DFT results

1. tetragonal CsRu2As2 in No. 139: MGGAC DOS near EF (about ±0.2 eV) 0.680 states/eV per atom
2. tetragonal NbRh5Si in No. 123, Fe on the Rh site (11-fold site), 1 out of 20: MACE-MPA-0 (machine-learned potential) energy of substitution 0.74 eV
3. monoclinic La4SnAsS2 in No. 10, Si on the As site, 1 out of 4: LDA (remark: doubtful: it includes the strain energy of another functional's geometry) energy of substitution 2.11 eV
4. trigonal CaMn2As2 in No. 164: PBEsol DOS near EF (about ±0.4 eV) 0.496 states/eV per atom, maximum atom-resolved spin moment 3.301 Bohr magnetons
5. hexagonal Sr3NBi(11-20) in No. 194, d_slab = 10.9 Å: r2SCAN+SOC (remark: doubtful: it includes the strain energy of another functional's geometry) surface energy 0.70 J/m^2
6. tetragonal La2Au4Al3Si in No. 115, Pt on the Au site (site 1 of 3), 1 out of 16: r2SCAN energy of substitution -0.79 eV
7. monoclinic ordered Ta0.5Nb0.5P in No. 6: PBEsol+DMFT largest lasting magnetic moment of any d shell in the paramagnetic regime 0.075 Bohr magnetons, largest instantaneous d-electron local moment 1.710 Bohr magnetons, effective mass enhancement 1.041
8. tetragonal SrLa4Ag5(110) in No. 123, d_slab = 8.0 Å: HSE06 computed band gap 0.00 eV
9. tetragonal ZrVGe in No. 139, Hf on the vanadium site, 1 out of 10: r2SCAN+SOC (remark: doubtful: it includes the strain energy of another functional's geometry) energy of substitution 0.10 eV
10. orthorhombic Cu2HgSiTe4 in No. 31: r2SCAN hole effective mass (harmonic mean over directions) 0.196 m0
11. trigonal Mg2CdZnSe4 in No. 156, neutral O interstitial defect, 32-atom simulation cell, with respect to the elemental phases: r2SCAN+rVV10 defect formation energy -0.71 eV
12. tetragonal VIn31 in No. 139: r2SCAN (remark: doubtful: the k-mesh, or the interpolation on it, may be too coarse) a-axis length 12.80 Å, c 10.04 Å
13. tetragonal Cr8Co in No. 139: r2SCAN+rVV10 DOS near EF (about ±0.2 eV) 0.786 states/eV per atom, spin polarisation of the electronic states near the Fermi level 18.05 %, maximum atom-resolved spin moment 1.720 Bohr magnetons
14. Co3Cu2Al2 in R3m, (11-20) surface, 6.5 Å film: PBEsol computed band gap 0.00 eV
15. tetragonal PdTeI(001) in No. 131, d_slab = 5.6 Å: SevenNet-0 (machine-learned potential) surface energy 0.02 J/m^2
16. hexagonal Ti4AuC2As in No. 187, Ag on the Au site, 1 out of 4: rMS-RPBEl (remark: doubtful: it includes the strain energy of another functional's geometry) energy of substitution 0.79 eV